Computed values

compound & symmetry & functional & remark & mean electron effective mass [electron masses] \\
\hline
orthorhombic Ca$_{2}$ThTe$_{2}$S$_{2}$ & Cmmm, no. 65 & DFT (PBEsol) & - & 0.27 \\
rhombohedral ordered AsSbS$_{1.5}$Se$_{1.5}$ & R3m, no. 160 & DFT (r2SCAN) & - & 0.29 \\
tetragonal SrAg$_{2}$S$_{2}$ & I4/mmm, no. 139 & DFT (r2SCAN) & - & 0.19 \\
tetragonal ordered Hg$_{0.2}$Zn$_{0.8}$S$_{0.2}$Se$_{0.8}$ & I$\bar{4}$m2, no. 119 & DFT (r2SCAN) & - & 0.11 \\
orthorhombic Be$_{2}$HgSSe$_{2}$ & Cmc2$_{1}$, no. 36 & DFT (r2SCAN) & - & 0.28 \\
rhombohedral Cs$_{3}$WO$_{3}$F$_{3}$ & R3, no. 146 & DFT (r2SCAN) & doubtful & 3.32 \\
tetragonal K$_{2}$CdGeS$_{4}$ & I$\bar{4}$, no. 82 & DFT (r2SCAN) & - & 0.38 \\
CaThF6 & Fm-3m & optB86b-vdW & - & 0.66 \\
orthorhombic ordered In$_{0.5}$Al$_{0.5}$BP$_{2}$ & Pmm2, no. 25 & AK13 & - & 0.48 \\
triclinic Ba$_{2}$SnPb$_{3}$O$_{6}$ & P1, no. 1 & DFT (PBEsol) & doubtful & 0.70 \\
Cd3Zn2Se2Te3 & Imm2 & DFT (PBEsol) & - & 0.06 \\
rhombohedral ordered Ga$_{0.6}$Al$_{0.4}$P$_{0.6}$As$_{0.4}$ & R3m, no. 160 & DFT (PBEsol) & - & 0.35 \\